Simulation summary

At the GGA-PBEsol level, HZO (space group P2_1) shows a mean bond length between the Zr site and its 7 nearest neighbours of 2.154 angstrom. According to GGA-PBE, HfZr3Si2Ge2 (space group Pm) has a mean bond length between the Zr site and its 7 nearest neighbours of 2.812 angstrom. According to GGA-PBE, MoSi4Zr3 (space group Pm) has a mean bond length between the Zr site and its 7 nearest neighbours of 2.756 angstrom.